Computed values

SiO2 on Si0.75Ge0.25(110) strained to Si, Si dangling bond (backed by three Si, a centre of the Pb family) near the interface, 0.7 Å into the Si0.75Ge0.25 from interface 2, total charge 0, reaction: Si• + H2 → Si-H + H / HSE06 (remark: one path at one site in one model; the released atom ends up bonded, not free; this method missed its lab check) / initial-state energy relative to the isolated neutral dangling bond and gas-phase H₂: 0.52 eV / transition-state energy relative to the isolated neutral dangling bond and gas-phase H₂: 1.50 eV / energy of the final state with respect to the neutral dangling bond plus free H₂: 0.93 eV / ΔE of reaction, isolated reactants to isolated products: 1.18 eV